First-principles data

Q: What does DFT (PBEsol) give for rhombohedral NbTa6 (R-3)?
A: The density of states N(E) averaged over approximately E_F ± 0.2 eV is 1.344 states/eV per atom, the G_VRH is 63.91 GPa, the VRH Young's modulus is 173.6 GPa, the C11 is 294.8 GPa, the C12 is 163.8 GPa and the C13 is 158.2 GPa.

Q: What does WC give for tetragonal GaInLa2 (P4/mmm)?
A: The density of states N(E) averaged over approximately E_F ± 0.2 eV is 0.608 states/eV per atom and the avg. Fermi velocity v_F is 3.280 10⁵ m/s.

Q: What does DFT-LDA give for CdLaYAl (F-43m)?
A: The density of states N(E) averaged over approximately E_F ± 0.2 eV is 0.926 states/eV per atom and the avg. Fermi velocity v_F is 2.619 10⁵ m/s.

Task: estimate the hybrid DFT (HSE06) result for hexagonal SnAgLa (P63mc).
Answer: density of states N(E) averaged over approximately E_F ± 0.2 eV 0.128 states/eV per atom

Q: What does AM05 give for tetragonal Pd2CoRhAs2 (P-4m2)?
A: The density of states N(E) averaged over approximately E_F ± 0.2 eV is 0.176 states/eV per atom.

Task: estimate the DFT (PBEsol) result for tetragonal PtGe (P4/nmm).
Answer: density of states N(E) averaged over approximately E_F ± 0.2 eV 0.158 states/eV per atom, direction-averaged Drude plasma frequency 4.800 eV, Drude ħω_p (ab-plane component) 4.841 eV, intraband plasma frequency ω_p (E ∥ c) 4.716 eV, ρ × λ (directional average) 21.31 10⁻¹⁶ Ω m² and product of resistivity and electron mean free path in the ab plane 21.50 10⁻¹⁶ Ω m²

Q: What does DFT-LDA give for Pb3SnO (Pm-3m) (on the lattice of Ca3SnO)?
A: The density of states N(E) averaged over approximately E_F ± 0.2 eV is 0.213 states/eV per atom.

Task: estimate the DFT (PBEsol) result for cubic Co8N (Fm-3m) (cell parameters taken from Mn8N).
Answer: density of states N(E) averaged over approximately E_F ± 0.2 eV 1.128 states/eV per atom, spin polarization around the Fermi energy -54.16 % and highest spin magnetic moment among all atomic sites 1.931 μ_B

Task: estimate the DFT (r2SCAN) result for In2B3P3As2 (R3m).
Answer: density of states N(E) averaged over approximately E_F ± 0.2 eV 0.244 states/eV per atom

Task: estimate the DFT (PBEsol) result for rhombohedral Ga4InAsSb4 (R3m).
Answer: density of states N(E) averaged over approximately E_F ± 0.2 eV 0.045 states/eV per atom, G_VRH 28.18 GPa, VRH Young's modulus 71.46 GPa, C11 91.16 GPa, C12 32.93 GPa and C13 27.42 GPa

Q: What does SOGGA give for orthorhombic Ga5N2P3 (Imm2)?
A: The density of states N(E) averaged over approximately E_F ± 0.2 eV is 0.013 states/eV per atom.

Task: estimate the DFT (PBEsol) result for rock-salt InSe (Fm-3m).
Answer: density of states N(E) averaged over approximately E_F ± 0.2 eV 0.485 states/eV per atom and avg. Fermi velocity v_F 8.740 10⁵ m/s

Task: estimate the DFT (r2SCAN) result for Cd5Al3 (P4/mmm).
Answer: density of states N(E) averaged over approximately E_F ± 0.2 eV 0.314 states/eV per atom

Task: estimate the SCAN+rVV10 result for hexagonal AgAu5 (P-62m).
Answer: density of states N(E) averaged over approximately E_F ± 0.2 eV 0.278 states/eV per atom

Q: What does AM05+SOC give for Sn3Te (P4/mmm) (remark: doubtful)?
A: The density of states N(E) averaged over approximately E_F ± 0.2 eV is 0.521 states/eV per atom and the avg. Fermi velocity v_F is 7.229 10⁵ m/s.

Q: What does TM give for CuZn3Te4 (P-43m) (-1% biaxial strain in the (110) plane)?
A: The density of states N(E) averaged over approximately E_F ± 0.2 eV is 0.498 states/eV per atom.